{"formula": "Ga(CH3)3/ZrN(100) (clean surface)", "case": "coverage 0.73 × 10¹⁴ cm⁻², molecular state", "xc": "vdW-DF2", "shortest interfacial Ga-N bond, adsorbate Ga to substrate N [Å]": 2.19}